Calculated properties

Task: estimate the ωB97X-D3(BJ) result for the gas-phase protolysis Pt(MeCp)(CH3)2F + HF → Pt(MeCp)(CH3)F2 + CH4.
Answer: Pt-C distance (reacting bond in the first reactant) 2.04 Å, Pt-C Mayer bond order (reacting bond in the first reactant) 0.91, Hirshfeld charge on the Pt in the first reactant 0.53 e, H-F distance (reacting bond in the second reactant) 0.93 Å and H-F Mayer bond order (reacting bond in the second reactant) 0.97

Task: estimate the ωB97X-D3(BJ) result for the gas-phase ligand exchange Pt(CH3)2(CO)2 + SiCl(CH3)3 → Pt(CH3)Cl(CO)2 + Si(CH3)4.
Answer: Pt-C distance (reacting bond in the first reactant) 2.09 Å, Pt-C Mayer bond order (reacting bond in the first reactant) 0.88, Hirshfeld charge on the Pt in the first reactant 0.27 e, Si-Cl distance (reacting bond in the second reactant) 2.08 Å, Si-Cl Mayer bond order (reacting bond in the second reactant) 1.09 and Hirshfeld charge on the Si in the second reactant 0.39 e